* RuF2/Ru(0001): rev-vdW-DF2 shortest bond from adsorbate Ru to surface Ru 2.33 Å, shortest bond from adsorbate F to surface Ru 2.15 Å, longest Ru-F bond length within the adsorbate 2.05 Å